Simulation summary

- WMoTeS3, sheet: DFT-PBE mixing enthalpy ΔH_mix with respect to WMoS4 and WMoTe4 in the same 2D structure 18.37 meV/atom
- WMoTe3S, sheet: DFT-PBE mixing enthalpy ΔH_mix with respect to WMoS4 and WMoTe4 in the same 2D structure 20.54 meV/atom